OsSbTe in P21/c; DFT (r2SCAN); stiffness matrix element C46: -25.0 GPa
CaBe2Ge2-type NdNi2As2; DFT (r2SCAN); stiffness matrix element C11: 198 GPa; stiffness matrix element C12: 88.5 GPa; stiffness matrix element C13: 97.0 GPa; stiffness matrix element C33: 205 GPa; stiffness matrix element C44: 70.2 GPa; stiffness matrix element C66: 47.7 GPa
Sr-La-In compound SrLa3In2 in Pmm2, #25; DFT (r2SCAN); stiffness matrix element C11: 69.6 GPa; stiffness matrix element C12: 17.7 GPa; stiffness matrix element C13: 35.0 GPa; stiffness matrix element C22: 70.2 GPa; stiffness matrix element C23: 16.1 GPa; stiffness matrix element C33: 69.9 GPa
C30H28B2N2O4 in P-1; r²SCAN+rVV10; stiffness matrix element C44: 6.9 GPa; stiffness matrix element C55: 8.6 GPa; stiffness matrix element C66: 6.5 GPa; stiffness matrix element C14: -0.4 GPa; stiffness matrix element C15: 2.4 GPa; stiffness matrix element C16: -3.8 GPa
YSb5O12 in R-3m, #166; DFT (r2SCAN); stiffness matrix element C11: 230 GPa; stiffness matrix element C12: 72.2 GPa; stiffness matrix element C13: 52.3 GPa; stiffness matrix element C33: 145 GPa; stiffness matrix element C44: 47.9 GPa; stiffness matrix element C14: -8.5 GPa
BaZn(BO3)F in P-6; DFT (r2SCAN); stiffness matrix element C11: 154 GPa; stiffness matrix element C12: 76.6 GPa; stiffness matrix element C13: 61.2 GPa; stiffness matrix element C33: 129 GPa; stiffness matrix element C44: 23.6 GPa
barium indium gallium germanide BaIn2GaGe in Imm2, #44; DFT (r2SCAN); stiffness matrix element C11: 58.1 GPa; stiffness matrix element C12: 46.3 GPa; stiffness matrix element C13: 37.4 GPa; stiffness matrix element C22: 65.5 GPa; stiffness matrix element C23: 23.0 GPa; stiffness matrix element C33: 77.6 GPa
potassium silver tin selenide K2Ag2SnSe4 in P2/c, #13; r²SCAN+rVV10; stiffness matrix element C11: 44.2 GPa; stiffness matrix element C12: 20.3 GPa; stiffness matrix element C13: 20.1 GPa; stiffness matrix element C22: 42.4 GPa; stiffness matrix element C23: 25.1 GPa; stiffness matrix element C33: 36.1 GPa
barium copper palladium fluoride BaCuPd2F8 in P-1, #2; DFT (r2SCAN); stiffness matrix element C44: 17.9 GPa; stiffness matrix element C55: 24.1 GPa; stiffness matrix element C66: 37.7 GPa; stiffness matrix element C14: -4.6 GPa; stiffness matrix element C15: -21.5 GPa; stiffness matrix element C16: -12.1 GPa
cerium iridium silicide CeIr2Si in I4_1/amd, #141; DFT (r2SCAN); stiffness matrix element C11: 251 GPa; stiffness matrix element C12: 105 GPa; stiffness matrix element C13: 135 GPa; stiffness matrix element C33: 292 GPa; stiffness matrix element C44: 56.2 GPa; stiffness matrix element C66: 97.3 GPa
Ba4TeSeS2 in P2/m, #10; r²SCAN+rVV10; stiffness matrix element C44: 32.4 GPa; stiffness matrix element C55: 32.4 GPa; stiffness matrix element C66: 23.7 GPa; stiffness matrix element C15: -11.3 GPa; stiffness matrix element C25: 11.2 GPa; stiffness matrix element C35: 0.1 GPa
Hg in Cmmm, #65; DFT (r2SCAN); stiffness matrix element C11: 36.6 GPa; stiffness matrix element C12: 30.0 GPa; stiffness matrix element C13: 15.9 GPa; stiffness matrix element C22: 38.1 GPa; stiffness matrix element C23: 16.7 GPa; stiffness matrix element C33: 68.4 GPa
Ni-Rh-Au compound NiRhAu2 in P4mm, #99; DFT (r2SCAN); stiffness matrix element C11: 263 GPa; stiffness matrix element C12: 137 GPa; stiffness matrix element C13: 155 GPa; stiffness matrix element C33: 201 GPa; stiffness matrix element C44: 50.3 GPa; stiffness matrix element C66: 48.3 GPa
yttrium scandium nitride YScN2 in R-3m, #166; DFT (r2SCAN); stiffness matrix element C11: 371 GPa; stiffness matrix element C12: 98.1 GPa; stiffness matrix element C13: 88.3 GPa; stiffness matrix element C33: 392 GPa; stiffness matrix element C44: 139 GPa; stiffness matrix element C14: -11.3 GPa
C24H28N2O6 in P-1, #2; r²SCAN+rVV10; stiffness matrix element C45: 0.4 GPa; stiffness matrix element C46: -2.9 GPa; stiffness matrix element C56: 0.1 GPa
strontium lanthanum manganese oxide Sr2LaMn3O9 in C2/c, #15; r²SCAN+U; stiffness matrix element C46: -30.5 GPa